First-principles data

orthorhombic intermetallic Ti4Mo3Rh (space group Pmmm); MACE-MPA-0 (machine-learned potential); incompressibility: 153 GPa
trigonal Ge7C9 (space group P3m1); PBEsol; incompressibility: 183 GPa